According to r²SCAN molecular dynamics, a primary Mo recoil in MoS2 (moly disulfide) (2H polytype, coordinated by 6 S, 150-atom supercell, T = 0 K, r2SCAN+rVV10 lattice parameters, recoil direction about 3° from [-1010] and 38° from the direction to a bonded neighbor, impact parameter 1.5 Å with the S atom 1.9 Å ahead, single trajectory at a recoil energy of 42.8 eV) has a recoil atom displacement after 765.1 fs of 3.06 angstrom and a recoil atom displacement after 1147.15 fs of 3.38 angstrom.